## OH-covered m-HfO$_{2}$($\bar{1}$11) (terminal hydroxyls: 2.3 nm⁻², bridging hydroxyls: 2.3 nm⁻²), reaction OH* + BuSH → SBu* + H2O (BuSH = butanethiol), surface cell area 1.31 nm², p = 10 Pa
transition-state theory on optB88-vdW//r²SCAN+rVV10 results
remark: r2SCAN+rVV10 missed its lab check on sticking probabilities; a lower path may exist; with estimated vibrations
log k (base 10, k in s⁻¹) for the surface reaction from the adsorbed state at 250 °C: 9.6

## W (110), bare, reaction MoO2(acac)2 → C10H13MoO6* + H* (by C-H scission; MoO2(acac)2 = bis(acetylacetonato)dioxomolybdenum) at a full inhibitor layer of (dimethylamino)trimethylsilane (bound by SiMe3(NMe2) → SiC5H14N* + ½ H2; 2.0 per nm²), less one molecule per cell,, surface cell area 1.48 nm², p = 10 Pa
transition-state theory on optB88-vdW//r²SCAN+rVV10 results
remark: not checked against measurements; with estimated vibrations
Arrhenius activation energy of the reaction from the adsorbed state at 250 °C: 0.30 eV
log k (base 10, k in s⁻¹) for the surface reaction from the adsorbed state at 250 °C: 10.2
log10(k$_{rev}$/s⁻¹) at 250 °C: 5.8
base-10 logarithm of the reactive sticking coefficient, 250 °C: 0.0

## TiN(100) (clean surface), reaction Ru(tmm)(CO)3 → Ru(tmm)(CO)2* + CO* (Ru(tmm)(CO)3 = tricarbonyl(trimethylenemethane)ruthenium) at a full inhibitor layer of dichlorodimethylsilane (bound by SiMe2Cl2 → SiC2H6Cl* + Cl*; 1.7 per nm²), in-plane cell area 1.78 nm²
r²SCAN+rVV10 results
remark: not checked against measurements
reaction energy before product desorption, relative to the separated reactants: -0.14 eV

## non-crystalline SiO$_{2}$ with 4.1 surface OH groups per square nanometer, trihydrido(trimethylamine)aluminium adsorbed on a full inhibitor layer of (dimethylamino)trimethylsilane (bound by SiMe3(NMe2) + H* → SiC3H9* + C2H7N; 2.8 per nm²), less one molecule per cell,, surface cell area 1.45 nm², p = 10 Pa
transition-state theory on r²SCAN+rVV10 results
remark: not checked against measurements; one patch of a glass that a learned potential made; the slab has a lower form; with estimated vibrations
lg θ$_{eq}$ for molecular adsorption at 250 °C, with no reactions considered: -7.1

## Ru (0001), bare, reaction Hf(NMe2)4 → C8H23HfN4* + H* (by C-H scission; Hf(NMe2)4 = tetrakis(dimethylamido)hafnium) at a full inhibitor layer of 1,3-diisopropylimidazol-2-ylidene (bound by IiPr → C9H15N2* + ½ H2; 1.9 per nm²), in-plane cell area 1.57 nm²
r²SCAN+rVV10 results
Bader net atomic charge of the reacting Ru at the saddle point: 0.01 e
Bader net atomic charge of the reacting C at the saddle point: 0.44 e
Bader net atomic charge of the reacting H at the saddle point: -0.18 e

## bare Cu(111), reaction [C4H9S]* + Ru(PhEt)(Et-chd) → [C4H9S]Ru(PhEt)* + Et-chd (Ru(PhEt)(Et-chd) = (1-ethyl-1,4-cyclohexadiene)(ethylbenzene)ruthenium) at a full inhibitor layer of butanethiol (bound by BuSH → C4H9S* + ½ H2; 6.1 per nm²), less one molecule per cell,, 1.48 nm² cell, gas at 10 Pa
transition-state theory on rev-vdW-DF2//r²SCAN+rVV10 results
remark: not checked against measurements; from a constrained structure, not a true saddle; its electronic state is in doubt; with estimated vibrations
Arrhenius activation energy of the reaction from the adsorbed state at 250 °C: 4.14 eV
log k (base 10, k in s⁻¹) for the surface reaction from the adsorbed state at 250 °C: -24.0
base-10 logarithm of the reactive sticking coefficient, 250 °C: -38.4

## Si(100)-(2×1), with one NH2 and one H on each dimer, and every NH2 on the same side of the row, reaction N-H* + MoO2Cl2 → N-MoO2Cl* + HCl at a full inhibitor layer of butanethiol (bound by BuSH + NH2* → C4H9S* + NH3; 3.4 per nm²), less one molecule per cell,, 1.18 nm² cell, gas at 10 Pa
transition-state theory on HSE06-D3(BJ)//r²SCAN+rVV10 results
remark: not checked against measurements; an unconfirmed saddle; with estimated vibrations
Arrhenius activation energy of the reaction from the adsorbed state at 400 °C: 1.27 eV
log k (base 10, k in s⁻¹) for the surface reaction from the adsorbed state at 400 °C: 3.7
base-10 logarithm of the reactive sticking coefficient, 400 °C: -4.4